Computed values

Within r2SCAN+rVV10, cubic ZnS(110) with a Si(110) overlayer is found to have an ideal work of separation of 2.12 J/m^2, a distance between the closest film and substrate atoms of 2.24 Å and an interface dipole energy of 0.33 eV.
Ag(001) on CaF2(110) (fluorite structure) was studied in r2SCAN+rVV10 (remark: this method failed a lab check: a work of adhesion's change between two substrates), where its work of separation W_sep equals 0.49 J/m^2, its W_adh (upper limit 2 × metal surface energy) equals 0.49 J/m^2 and its Young contact angle θ_Y equals 129 degrees.
Ce2N2Se(01-11) with a Ba2NF(10-14) overlayer was studied in r2SCAN+rVV10, where its work of separation W_sep equals 0.94 J/m^2, its shortest nearest-neighbor distance across the interface equals 2.23 Å and its interface dipole potential equals -2.26 eV.
Pbam PbZrO3(001) on P4/nmm BaHfN2(001) was studied in r2SCAN+rVV10, where its work of separation W_sep equals 2.84 J/m^2, its shortest nearest-neighbor distance across the interface equals 2.21 Å and its interface dipole potential equals 2.31 eV.
Within r2SCAN+rVV10, Pd(001) bonded to InTaO4(010) (remark: this method failed a lab check: a work of adhesion's change between two substrates) is found to have a work of separation W_sep of 1.43 J/m^2, a W_adh (upper limit 2 × metal surface energy) of 1.43 J/m^2 and a Young contact angle θ_Y of 109 degrees.
Within r2SCAN+rVV10, Ba2CaWO6(110) with a ZnAl2Te4(100) overlayer is found to have a work of separation W_sep of 0.34 J/m^2, a shortest nearest-neighbor distance across the interface of 2.24 Å and an interface dipole potential of 1.96 eV.
P42/mnm IrO2(110) on Pmn21 Cu2HgSiS4(110) was studied in r2SCAN+rVV10 (remark: this method failed a lab check: work of separation), where its work of separation W_sep equals 0.96 J/m^2.
Within r2SCAN+rVV10, Sr2TiO4(110) with a ZnSiO3(110) overlayer is found to have a work of separation W_sep of 1.57 J/m^2, a shortest nearest-neighbor distance across the interface of 1.93 Å and an interface dipole potential of 1.97 eV.
P63/mmc TaS2(0001) on R3m InGaZnO4(11-20) was studied in r2SCAN+rVV10 (remark: this method failed a lab check: work of separation), where its work of separation W_sep equals 0.41 J/m^2.
Within r2SCAN+rVV10, BaPdS2(110) with an Ir4Si5(100) overlayer (remark: this method failed a lab check: work of separation) is found to have a work of separation W_sep of 1.00 J/m^2.
hexagonal GaN(11-20) with a ZrGe2(010) overlayer was studied in r2SCAN+rVV10 (remark: this method failed a lab check: work of separation), where its work of separation W_sep equals 2.75 J/m^2.
Cu2MgSiS4(010) with a VB(010) overlayer was studied in r2SCAN+rVV10 (remark: this method failed a lab check: work of separation), where its work of separation W_sep equals 2.11 J/m^2.
K3As(0001) with a ZnSe(110) overlayer was studied in r2SCAN+rVV10, where its work of separation W_sep equals 0.47 J/m^2, its shortest nearest-neighbor distance across the interface equals 2.33 Å and its interface dipole potential equals 1.61 eV.
TiN(001) bonded to NaF(001) was studied in r2SCAN+rVV10 (remark: this method failed a lab check: a work of adhesion's change between two substrates), where its work of separation W_sep equals 0.33 J/m^2, its W_adh (upper limit 2 × metal surface energy) equals 0.33 J/m^2 and its Young contact angle θ_Y equals 144 degrees.
Pb(001) on Re-ended ReB2(0001) (rhenium diboride structure) was studied in r2SCAN+rVV10, where its work of separation W_sep equals 2.29 J/m^2, its W_adh (upper limit 2 × metal surface energy) equals 0.93 J/m^2, its Young contact angle θ_Y equals 0 degrees and its interface spacing equals 2.43 Å.
Pd(111) on Mo2C(110) (ζ-Fe2N structure) was studied in r2SCAN+rVV10, where its work of separation W_sep equals 4.18 J/m^2, its W_adh (upper limit 2 × metal surface energy) equals 3.78 J/m^2, its Young contact angle θ_Y equals 0 degrees and its interface spacing equals 1.79 Å.